We ran DFT (r2SCAN) on Mn1 Sb2 Zr6 in P-62m, No. 189 and found that its volume dependence of the magnetic moment, ∂ln m/∂ln V is 1.60 and its bulk modulus (K) is 104 GPa. We ran DFT (r2SCAN) on Fe9 Nb1 Ta2 in R-3m, No. 166 and found that its volume dependence of the magnetic moment, ∂ln m/∂ln V is 1.38 and its bulk modulus (K) is 176 GPa.